Simulation summary

With r2SCAN meta-GGA, we obtain for AgZn$_{3}$Ga (space group Cmcm) a plasma frequency of 6.98 eV, an RMS Fermi velocity of 12.3 ×10⁵ m/s, a ρλ of 13.0 ×10⁻¹⁶ Ω m², a minimum plasma frequency of 6.24 eV, a Drude plasma energy (maximum over directions) of 7.45 eV and a ρ$_{0λ}$ along the best axis of 11.4 ×10⁻¹⁶ Ω m². Calculations on HfNiGe (space group Pnma) with r2SCAN meta-GGA yield a plasma frequency of 1.10 eV, an RMS Fermi velocity of 2.65 ×10⁵ m/s, a ρλ of 121 ×10⁻¹⁶ Ω m², a minimum plasma frequency of 0.86 eV, a Drude plasma energy (maximum over directions) of 1.33 eV and a ρ$_{0λ}$ along the best axis of 87.8 ×10⁻¹⁶ Ω m². Calculations on In$_{3}$Ga (space group Pmmn) with r2SCAN meta-GGA yield a plasma frequency of 7.46 eV, an RMS Fermi velocity of 11.5 ×10⁵ m/s, a ρλ of 10.6 ×10⁻¹⁶ Ω m², a minimum plasma frequency of 6.57 eV, a Drude plasma energy (maximum over directions) of 8.10 eV and a ρ$_{0λ}$ along the best axis of 9.43 ×10⁻¹⁶ Ω m². Calculations on Y3BiS2 (space group P-3m1) with r2SCAN meta-GGA yield a plasma frequency of 3.07 eV, an RMS Fermi velocity of 4.74 ×10⁵ m/s, a ρλ of 27.5 ×10⁻¹⁶ Ω m², a minimum plasma frequency of 2.16 eV, a Drude plasma energy (maximum over directions) of 3.43 eV and a ρ$_{0λ}$ along the best axis of 22.3 ×10⁻¹⁶ Ω m². Calculations on LaPt$_{2}$Al$_{9}$ (space group I4$_{1}$/amd) with r2SCAN meta-GGA yield a plasma frequency of 3.37 eV, an RMS Fermi velocity of 5.28 ×10⁵ m/s, a ρλ of 25.2 ×10⁻¹⁶ Ω m², a minimum plasma frequency of 2.44 eV, a Drude plasma energy (maximum over directions) of 4.70 eV and a ρ$_{0λ}$ along the best axis of 14.3 ×10⁻¹⁶ Ω m². With r2SCAN meta-GGA, we obtain for Pd$_{6}$B (space group C2/c) a plasma frequency of 5.18 eV, an RMS Fermi velocity of 5.08 ×10⁵ m/s, a ρλ of 11.7 ×10⁻¹⁶ Ω m², a minimum plasma frequency of 4.96 eV, a Drude plasma energy (maximum over directions) of 5.32 eV and a ρ$_{0λ}$ along the best axis of 11.2 ×10⁻¹⁶ Ω m². With r2SCAN meta-GGA, we obtain for PtZn$_{2}$Al$_{6}$ (space group Immm) a plasma frequency of 5.98 eV, an RMS Fermi velocity of 9.76 ×10⁵ m/s, a ρλ of 14.6 ×10⁻¹⁶ Ω m², a minimum plasma frequency of 5.27 eV, a Drude plasma energy (maximum over directions) of 6.38 eV and a ρ$_{0λ}$ along the best axis of 12.7 ×10⁻¹⁶ Ω m². With r2SCAN meta-GGA, we obtain for CrFeIr6 (space group P4/mmm) a plasma frequency of 5.41 eV, an RMS Fermi velocity of 4.34 ×10⁵ m/s, a ρλ of 8.19 ×10⁻¹⁶ Ω m², a minimum plasma frequency of 5.11 eV, a Drude plasma energy (maximum over directions) of 5.56 eV and a ρ$_{0λ}$ along the best axis of 8.01 ×10⁻¹⁶ Ω m². Calculations on BaW$_{6}$O$_{18}$ (space group P6mm) with r2SCAN+U yield a plasma frequency of 3.49 eV, an RMS Fermi velocity of 7.89 ×10⁵ m/s, a ρλ of 32.2 ×10⁻¹⁶ Ω m², a minimum plasma frequency of 2.72 eV, a Drude plasma energy (maximum over directions) of 4.66 eV and a ρ$_{0λ}$ along the best axis of 18.4 ×10⁻¹⁶ Ω m². Calculations on Fe$_{2}$Ni$_{8}$Pd (space group C2/m) with r2SCAN meta-GGA yield a plasma frequency of 5.29 eV, an RMS Fermi velocity of 3.85 ×10⁵ m/s, a ρλ of 10.4 ×10⁻¹⁶ Ω m², a minimum plasma frequency of 5.07 eV, a Drude plasma energy (maximum over directions) of 5.56 eV and a ρ$_{0λ}$ along the best axis of 9.62 ×10⁻¹⁶ Ω m². Calculations on La3In2Ga4 (space group C2/m) with r2SCAN meta-GGA yield a plasma frequency of 3.08 eV, an RMS Fermi velocity of 4.58 ×10⁵ m/s, a ρλ of 24.9 ×10⁻¹⁶ Ω m², a minimum plasma frequency of 2.68 eV, a Drude plasma energy (maximum over directions) of 3.37 eV and a ρ$_{0λ}$ along the best axis of 21.6 ×10⁻¹⁶ Ω m². Calculations on Y$_{4}$NiSe$_{2}$S (space group P2/m) with r2SCAN meta-GGA yield a plasma frequency of 2.28 eV, an RMS Fermi velocity of 3.27 ×10⁵ m/s, a ρλ of 32.7 ×10⁻¹⁶ Ω m², a minimum plasma frequency of 1.73 eV, a Drude plasma energy (maximum over directions) of 2.65 eV and a ρ$_{0λ}$ along the best axis of 23.6 ×10⁻¹⁶ Ω m².